Simulation summary

Fe6GeSi [P4/mmm] (-1% biaxial strain in the (001) plane) was studied in PW91, where its calculated band gap equals 0.00 eV.
Lu2AgGe2 [P4/mbm] was studied in DFT (PBE), where its average DOS within approximately ±0.2 eV of the Fermi level equals 0.449 states/eV per atom.
Within HSE06@PBE, epsilon-Bi2O3 [Pccn] (+0.5% biaxial strain in the (100) plane) is found to have a calculated minimum direct band gap of 3.345 eV. In experiments on unstrained Bi2O3 (β, tetragonal, P-421c), the band gap is 2.58 eV.
Within DFT (PBEsol), Pb3CdTe4 [I4/mmm] is found to have an atomic volume of 31.9 A^3/atom.